Computed values

RPA@r2SCAN gives ordered Si0.75Ge0.25O2 (P2) an energy of mixing ΔE_mix (reference states: GeO2 and SiO2, both in space group Pbcn) of 13.96 meV atom⁻¹.